Calculated properties

We ran optB88-vdW//rev-vdW-DF2 on *CH3CH(CH3)NCHCNCH(CH3)CH3 → *CH3CH(CH3)NCHC + *CH3CH(CH3)N on the Si-terminated (111) facet of CoSi2 (remark: the same calculation in rev-vdW-DF2 missed its lab check) and found that its activation barrier from the adsorbed reactant is 1.13 eV.
When CCHCHC(CH)CHC* → CCHCHC(C)CHC* + H* on Rh(111) is calculated with r2SCAN+rVV10//rev-vdW-DF2 (remark: the same calculation in rev-vdW-DF2 missed its lab check; the slab's lower magnetic state isn't used), the activation barrier from the adsorbed reactant is 0.44 eV.
When dissociation of adsorbed SiBr2Cl2 into SiBr2Cl* and Cl* on Si-terminated t-MoSi2(112) (tetragonal) is calculated with RPBE//rev-vdW-DF2 (remark: the reactant is unbound in this method, so this means little), the activation barrier from the adsorbed reactant is 0.84 eV.
We ran rev-vdW-DF2 on the reaction N2* → 2 N* on Ni/Si-terminated NiSi(010) (axes b < a < c) (remark: this method missed its lab check; a much lower path may exist) and found that its activation barrier from the adsorbed reactant is 1.57 eV and its energy of the transition state relative to the gas-phase reactant is 1.22 eV.
When the reaction MoOBr2* → MoBr2* + O* on Mo(111) is calculated with optB88-vdW//rev-vdW-DF2 (remark: the same calculation in rev-vdW-DF2 missed its lab check), the activation barrier from the adsorbed reactant is 0.51 eV.
We ran RPBE//rev-vdW-DF2 on scission of surface-bound SiHCH3 into surface-bound CH3 and SiH on Ru(0001) (remark: a bond is so stretched that an adsorbate may be little more than its pieces; the barrier may be far too high, as the path may not begin at the reactant's lowest pose) and found that its activation barrier from the adsorbed reactant is 1.29 eV.
We ran r2SCAN+rVV10//rev-vdW-DF2 on the reaction AlH(N(CH3)2)2* → AlH(N(CH3)2)* + N(CH3)2* on Al-terminated Al3Ti(110) (remark: the same calculation in rev-vdW-DF2 missed its lab check) and found that its activation barrier from the adsorbed reactant is 1.12 eV and its energy of the transition state relative to the gas-phase reactant is -1.95 eV.
When the reaction Sc(cyclo[CCHCHCHCH])* → Sc* + cyclo[CCHCHCHCH]* on Al/Sc-terminated Al3Sc(111) precovered with 10.3 N per nm² (in-plane cell area 1.16 nm²) is calculated with RPBE//rev-vdW-DF2 (remark: the surface itself rearranges; the layer rearranges into a higher form than its reference, and a lower one may exist; the barrier may be far too high, as the path may not begin at the reactant's lowest pose; the saddle has no imaginary mode on a rigid slab; may include a further rebuilding of the surface), the activation barrier from the adsorbed reactant is 1.39 eV.
We ran r2SCAN+rVV10//rev-vdW-DF2 on the reaction AlH2(iPr-amd)* → AlH(iPr-amd)* + H* on Cu(111) (iPr-amd: N,N'-diisopropylacetamidinate) (remark: the same calculation in rev-vdW-DF2 missed its lab check) and found that its activation barrier from the adsorbed reactant is 0.00 eV and its energy of the transition state relative to the gas-phase reactant is -2.27 eV.
We ran rev-vdW-DF2 on the reaction MoH(Cp)* → Mo(Cp)* + H* on Si-terminated Mo3Si(110) (remark: this method missed its lab check) and found that its activation barrier from the adsorbed reactant is 0.38 eV.
We ran RPBE//rev-vdW-DF2 on the reaction Cu(CH3C(CH2)CH3)* → Cu* + CH3C(CH2)CH3* on Al-terminated θ-CuAl2(001) (remark: the saddle has no imaginary mode on a rigid slab; the saddle is mainly another motion than the bond's breaking) and found that its activation barrier from the adsorbed reactant is 0.96 eV.
When CH2CN dissociation into CH2 and CN on the Si-terminated (011) surface of IrSi (lattice axes b < a < c) is calculated with optB88-vdW//rev-vdW-DF2 (remark: the same calculation in rev-vdW-DF2 missed its lab check; the barrier may be far too high, as the path may not begin at the reactant's lowest pose), the activation barrier from the adsorbed reactant is 1.47 eV.
We ran RPBE//rev-vdW-DF2 on the reaction CH3CH(CH3)NH2* → CH3CH(CH3)NH* + H* on Al/Ni-terminated NiAl(110) and found that its activation barrier from the adsorbed reactant is 1.18 eV and its energy of the transition state relative to the gas-phase reactant is 0.77 eV.
We ran rev-vdW-DF2 on CH3Cl* → CH3* + Cl* on Co(0001) (remark: this method missed its lab check) and found that its activation barrier from the adsorbed reactant is 0.50 eV and its energy of the transition state relative to the gas-phase reactant is 0.03 eV.
When the surface dissociation step AlClF2* + * → AlClF* + F* on Al/Co-terminated CoAl(110) is calculated with rev-vdW-DF2 (remark: this method missed its lab check), the activation barrier from the adsorbed reactant is 0.77 eV and the energy of the transition state relative to the gas-phase reactant is -1.24 eV.
When splitting of adsorbed SiC into adsorbed carbon and adsorbed Si on Al-terminated Al3Ta(110) is calculated with r2SCAN+rVV10//rev-vdW-DF2 (remark: the same calculation in rev-vdW-DF2 missed its lab check), the activation barrier from the adsorbed reactant is 1.37 eV.
We ran optB88-vdW//rev-vdW-DF2 on the reaction Rh(CO)* → Rh* + CO* on Si-terminated MnP-type RhSi(011) (axes b < a < c) (remark: the same calculation in rev-vdW-DF2 missed its lab check) and found that its activation barrier from the adsorbed reactant is 1.16 eV.
When HCN* → CN* + H* on W(110) is calculated with optB88-vdW//rev-vdW-DF2 (remark: the same calculation in rev-vdW-DF2 missed its lab check), the activation barrier from the adsorbed reactant is 1.22 eV and the energy of the transition state relative to the gas-phase reactant is -2.22 eV.
We ran r2SCAN+rVV10//rev-vdW-DF2 on the surface dissociation step CH4* + * → CH3* + H* on Hf/N-terminated HfN(100) (remark: the same calculation in rev-vdW-DF2 missed its lab check; the program warned about an electronic state) and found that its activation barrier from the adsorbed reactant is 1.28 eV.
We ran RPBE//rev-vdW-DF2 on splitting of chemisorbed CH2C(CH2)C(CH2)CH2 into adsorbed CH2C(CH)C(CH2)CH2 and a hydrogen adatom on Al-terminated RuAl(100) and found that its activation barrier from the adsorbed reactant is 1.95 eV.
We ran r2SCAN+rVV10//rev-vdW-DF2 on the reaction cyclo[C(CH2CH3)CH2CH2CH2CH]* → cyclo[C(CH2CH3)CH2CH2CHCH]* + H* on Ni(111) (remark: the same calculation in rev-vdW-DF2 missed its lab check) and found that its activation barrier from the adsorbed reactant is 0.40 eV and its energy of the transition state relative to the gas-phase reactant is -0.93 eV.
We ran r2SCAN+rVV10//rev-vdW-DF2 on CH3CH2CH2C* → CH3CH2CHC* + H* on Pt(111) (remark: the same calculation in rev-vdW-DF2 missed its lab check) and found that its activation barrier from the adsorbed reactant is 0.82 eV.
We ran optB88-vdW//rev-vdW-DF2 on Si–Br bond scission (SiBr* → Br* + Si*) on Si-terminated C54-TiSi2(111) (remark: the same calculation in rev-vdW-DF2 missed its lab check) and found that its activation barrier from the adsorbed reactant is 0.22 eV.
We ran RPBE//rev-vdW-DF2 on the reaction IrO(EtCp)* → Ir(EtCp)* + O* on Ir(211) and found that its activation barrier from the adsorbed reactant is 0.40 eV.